DFT results

DFT-HSE06 predicts that a pair made of a N substitutional on O and a Sn substitutional on Hf in monoclinic hafnium(IV) oxide (P21/c) (charge 0, spin 1/2, on the O site with 3 Hf at a mean 2.08 Å, about C1 symmetry, nucleus: N with 1 Sn at 2.06 Å and 2 Hf at 2.16 to 2.19 Å, part of the defect and with the most spin) (remark: this charge is never the stable one) has a p-orbital spin population in the atom's PAW sphere of 0.543 electrons.